Computed values

According to DFT-r2SCAN, ZnInP (R-3m) has an interband part of Im ε(ω) at a photon energy of 0.5 eV of 1.2, an interband part of Im ε(ω) at a photon energy of 0.75 eV of 1.4, an interband part of Im ε(ω) at a photon energy of 1 eV of 3.9, an interband part of Im ε(ω) at a photon energy of 1.25 eV of 16, an interband part of Im ε(ω) at a photon energy of 1.5 eV of 23 and an interband part of Im ε(ω) at a photon energy of 2 eV of 31. According to DFT-r2SCAN, BaCu2Sb2 (P4/nmm) has an interband part of Im ε(ω) at a photon energy of 0.5 eV of 39, an interband part of Im ε(ω) at a photon energy of 0.75 eV of 21, an interband part of Im ε(ω) at a photon energy of 1 eV of 12, an interband part of Im ε(ω) at a photon energy of 1.25 eV of 5.9, an interband part of Im ε(ω) at a photon energy of 1.5 eV of 4.7 and an interband part of Im ε(ω) at a photon energy of 2 eV of 7.7. According to DFT-r2SCAN, Ti4Rh3Ir (P4/mmm) has an interband part of Im ε(ω) at a photon energy of 0.5 eV of 20, an interband part of Im ε(ω) at a photon energy of 0.75 eV of 22, an interband part of Im ε(ω) at a photon energy of 1 eV of 23, an interband part of Im ε(ω) at a photon energy of 1.25 eV of 26, an interband part of Im ε(ω) at a photon energy of 1.5 eV of 27 and an interband part of Im ε(ω) at a photon energy of 2 eV of 22. At the DFT-r2SCAN level, TbWC2 (Pnma) shows an interband part of Im ε(ω) at a photon energy of 0.5 eV of 54, an interband part of Im ε(ω) at a photon energy of 0.75 eV of 38, an interband part of Im ε(ω) at a photon energy of 1 eV of 22, an interband part of Im ε(ω) at a photon energy of 1.25 eV of 12, an interband part of Im ε(ω) at a photon energy of 1.5 eV of 13 and an interband part of Im ε(ω) at a photon energy of 2 eV of 18. At the DFT-r2SCAN level, Ba3In9Sn2 (Immm) shows an interband part of Im ε(ω) at a photon energy of 0.5 eV of 103, an interband part of Im ε(ω) at a photon energy of 0.75 eV of 60, an interband part of Im ε(ω) at a photon energy of 1 eV of 37, an interband part of Im ε(ω) at a photon energy of 1.25 eV of 31, an interband part of Im ε(ω) at a photon energy of 1.5 eV of 28 and an interband part of Im ε(ω) at a photon energy of 2 eV of 22. According to DFT-r2SCAN, Ba2Au4SnGe3 (P-4m2) has an interband part of Im ε(ω) at a photon energy of 3 eV of 11 and an interband part of Im ε(ω) at a photon energy of 5 eV of 7.0. According to DFT-r2SCAN, Ti2Pd3Ag (P4mm) has an interband part of Im ε(ω) at a photon energy of 0.5 eV of 34, an interband part of Im ε(ω) at a photon energy of 0.75 eV of 21, an interband part of Im ε(ω) at a photon energy of 1 eV of 19, an interband part of Im ε(ω) at a photon energy of 1.25 eV of 17, an interband part of Im ε(ω) at a photon energy of 1.5 eV of 19 and an interband part of Im ε(ω) at a photon energy of 2 eV of 20. At the r2SCAN+rVV10 level, La6SnAs2Se3 (C2/m) shows an interband part of Im ε(ω) at a photon energy of 0.5 eV of 6.5, an interband part of Im ε(ω) at a photon energy of 0.75 eV of 3.4, an interband part of Im ε(ω) at a photon energy of 1 eV of 3.6, an interband part of Im ε(ω) at a photon energy of 1.25 eV of 5.4, an interband part of Im ε(ω) at a photon energy of 1.5 eV of 6.2 and an interband part of Im ε(ω) at a photon energy of 2 eV of 4.8.